[r²SCAN + one-dimensional multiphonon theory with HSE06 coupling] zinc-blende GaAs, O_{As}–V_{Ga} complex, spin state with total moment 1 μB for defect charge -1 and 0 μB for defect charge -2 (remark: other routes probably dominate; such values missed their lab check badly, and real capture can be far faster): direct multiphonon capture cross-section at 300 K (electron capture at charge -1) = 2.4e-22 cm²
[HSE06 + one-dimensional multiphonon theory] diamond (C), Co_{C} center, spin state with total moment 2 μB for defect charge -1 and 3 μB for defect charge -2 (remark: other routes probably dominate; such values missed their lab check badly, and real capture can be far faster): direct multiphonon capture cross-section at 300 K (electron capture at charge -1) = 3.1e-21 cm², direct multiphonon capture cross-section at 150 K (electron capture at charge -1) = 1.6e-22 cm², direct multiphonon capture cross-section at 450 K (electron capture at charge -1) = 2e-20 cm², direct multiphonon capture coefficient at 300 K (electron capture at charge -1) = 5.1e-14 cm³/s, activation energy of the capture cross-section near 300 K (electron capture at charge -1) = 0.12 eV
[HISS + one-dimensional multiphonon theory with HSE06 coupling] c-BN, Mg_{B} center, spin state with total moment 1 μB for defect charge 0 and 0 μB for defect charge -1 (remark: from an extrapolated curve; near or past the s-wave limit, so it only shows fast capture; such values missed their lab check badly, and real capture can be far faster): direct multiphonon capture cross-section at 300 K (hole capture at charge -1) = 5.5e-13 cm²
[r²SCAN + one-dimensional multiphonon theory with HSE06 coupling] 4H-SiC in P63mc, no. 186, C_{Si}–F_{C} complex, on h-site Si and k-site C, then h-site C and h-site Si after taking an electron, spin moment 1 μB for charge -2 and 0 μB for charge -3, metastable state at charge -3 (remark: one charge is never the lowest (negative U); one charge would lose its carrier to a band; the carrier changes its orbital on the way; depends on where the coupling is taken; such values missed their lab check badly, and real capture can be far faster): direct multiphonon capture cross-section at 300 K (electron capture at charge -2) = 1.6e-23 cm²
[HSE06 + one-dimensional multiphonon theory] hexagonal La2O3 in P-3m1, C on La's site, net spin 2 μB at charge -3 and 1 μB at charge -4 (remark: the same atoms are lower as another defect; such values missed their lab check badly, and real capture can be far faster): direct multiphonon capture cross-section at 300 K (electron capture at charge -3) = 6.8e-19 cm², direct multiphonon capture cross-section at 150 K (electron capture at charge -3) = 7.3e-20 cm², direct multiphonon capture cross-section at 450 K (electron capture at charge -3) = 1.7e-18 cm², direct multiphonon capture coefficient at 300 K (electron capture at charge -3) = 7.8e-12 cm³/s, activation energy of the capture cross-section near 300 K (electron capture at charge -3) = 0.07 eV
[DD-r²SCAN + one-dimensional multiphonon theory with HSE06 coupling] α-Al2O3 in R-3c, no. 167, Ge_{Al}–V_{O} complex, spin state with total moment 0 μB for defect charge -1 and 1 μB for defect charge -2 (remark: a lower electronic state was found; one vibration describes it poorly; from an extrapolated curve; such values missed their lab check badly, and real capture can be far faster): direct multiphonon capture cross-section at 300 K (electron capture at charge -1) = 3.4e-18 cm²
[HSE06 + one-dimensional multiphonon theory] wurtzite GaN, Ta_{i} center, spin state with total moment 0 μB for defect charge +3 and 1 μB for defect charge +2 (remark: the same atoms are lower as another defect; from an extrapolated curve; other routes probably dominate; depends on where the coupling is taken; such values missed their lab check badly, and real capture can be far faster): direct multiphonon capture cross-section at 300 K (electron capture at charge +3) = 3.7e-17 cm², direct multiphonon capture cross-section at 150 K (electron capture at charge +3) = 4.7e-17 cm², direct multiphonon capture cross-section at 450 K (electron capture at charge +3) = 3.4e-17 cm², direct multiphonon capture coefficient at 300 K (electron capture at charge +3) = 9.6e-10 cm³/s, activation energy of the capture cross-section near 300 K (electron capture at charge +3) = -0.01 eV
[r²SCAN + one-dimensional multiphonon theory with HSE06 coupling] β-Si3N4, Al_{Si}–Si_{N} complex, 3-coordinate N site, mean N–Si bond length 1.74 Å, spin-only moments 1 μB (charge -1) and 0 μB (charge -2) (remark: one charge is never the lowest (negative U); the pair isn't bound at some charges; from an extrapolated curve; other routes probably dominate; such values missed their lab check badly, and real capture can be far faster): direct multiphonon capture cross-section at 300 K (hole capture at charge -2) = 2.2e-21 cm²
[HISS + one-dimensional multiphonon theory with HSE06 coupling] alpha-quartz SiO2 in P3221, no. 154, C_{O}–Cu_{i} complex, overall spin moment 1 μB when the defect charge is -2, 0 μB when it is -3, metastable arrangement when it is -3 (remark: one charge is never the lowest (negative U); an unsure charge correction; the repulsion is overstated; such values missed their lab check badly, and real capture can be far faster): direct multiphonon capture cross-section at 300 K (electron capture at charge -2) = 7.9e-24 cm²
[r²SCAN + one-dimensional multiphonon theory with HSE06 coupling] zinc-blende ZnSe, Au_{Zn} center, spin state with total moment 2 μB for defect charge +1 and 1 μB for defect charge 0 (remark: such values missed their lab check badly, and real capture can be far faster): direct multiphonon capture cross-section at 300 K (hole capture at charge 0) = 1e-14 cm²
[r²SCAN + one-dimensional multiphonon theory with HSE06 coupling] w-AlN, Al_{N} center, spin state with total moment 0 μB for defect charge +4 and 1 μB for defect charge +3 (remark: the same atoms are lower as another defect; one charge is never the lowest (negative U); an unsure charge correction; one vibration describes it poorly; the repulsion is overstated; such values missed their lab check badly, and real capture can be far faster): direct multiphonon capture cross-section at 300 K (hole capture at charge +3) = 4.6e-24 cm²
[HSE06 + one-dimensional multiphonon theory] anatase (TiO2), N_{O} center, spin state with total moment 0 μB for defect charge +5 and 1 μB for defect charge +4 (remark: it has rearranged away from the named sites; one charge is never the lowest (negative U); from an extrapolated curve; other routes probably dominate; such values missed their lab check badly, and real capture can be far faster): direct multiphonon capture cross-section at 300 K (electron capture at charge +5) = 9.3e-15 cm², direct multiphonon capture cross-section at 150 K (electron capture at charge +5) = 2.1e-14 cm², direct multiphonon capture cross-section at 450 K (electron capture at charge +5) = 5.5e-15 cm², direct multiphonon capture coefficient at 300 K (electron capture at charge +5) = 1.2e-07 cm³/s, activation energy of the capture cross-section near 300 K (electron capture at charge +5) = -0.03 eV
[HSE06 + one-dimensional multiphonon theory] tetragonal TiSrO3, Ni_{Ti} center, spin state with total moment 1 μB for defect charge -1 and 2 μB for defect charge -2 (remark: one charge is never the lowest (negative U); a lower electronic state was found; depends on the cell's size; may include a distortion of the host itself; other routes probably dominate; such values missed their lab check badly, and real capture can be far faster): direct multiphonon capture cross-section at 300 K (hole capture at charge -2) = 2e-15 cm², direct multiphonon capture cross-section at 150 K (hole capture at charge -2) = 3.6e-15 cm², direct multiphonon capture cross-section at 450 K (hole capture at charge -2) = 1.4e-15 cm², direct multiphonon capture coefficient at 300 K (hole capture at charge -2) = 1.3e-08 cm³/s, activation energy of the capture cross-section near 300 K (hole capture at charge -2) = -0.02 eV
[HSE06 + one-dimensional multiphonon theory] diamond cubic Si in Fd-3m, no. 227, Tc_{Si} center, spin state with total moment 1 μB for defect charge 0 and 0 μB for defect charge -1 (remark: other routes probably dominate; depends on where the coupling is taken; such values missed their lab check badly, and real capture can be far faster): direct multiphonon capture cross-section at 300 K (electron capture at charge 0) = 3.3e-24 cm², direct multiphonon capture cross-section at 450 K (electron capture at charge 0) = 5.1e-23 cm², direct multiphonon capture coefficient at 300 K (electron capture at charge 0) = 6.7e-17 cm³/s, activation energy of the capture cross-section near 300 K (electron capture at charge 0) = 0.15 eV
[HSE06 + one-dimensional multiphonon theory] 3C-GaP, Ti_{Ga} center, spin state with total moment 1 μB for defect charge 0 and 2 μB for defect charge -1 (remark: other routes probably dominate; such values missed their lab check badly, and real capture can be far faster): direct multiphonon capture cross-section at 300 K (electron capture at charge 0) = 1.1e-23 cm², direct multiphonon capture cross-section at 450 K (electron capture at charge 0) = 2e-22 cm², direct multiphonon capture coefficient at 300 K (electron capture at charge 0) = 2e-16 cm³/s, activation energy of the capture cross-section near 300 K (electron capture at charge 0) = 0.17 eV
[HSE06 + one-dimensional multiphonon theory] zinc-blende SiGe in F-43m, Ir on Si's site, an ordered alloy, net spin 1 μB at charge 0 and 0 μB at charge -1 (remark: the same atoms are lower as another defect; the spin is unsure; from an extrapolated curve; other routes probably dominate; such values missed their lab check badly, and real capture can be far faster): direct multiphonon capture cross-section at 300 K (hole capture at charge -1) = 1.2e-22 cm², direct multiphonon capture cross-section at 450 K (hole capture at charge -1) = 3.2e-20 cm², direct multiphonon capture coefficient at 300 K (hole capture at charge -1) = 2e-15 cm³/s, activation energy of the capture cross-section near 300 K (hole capture at charge -1) = 0.39 eV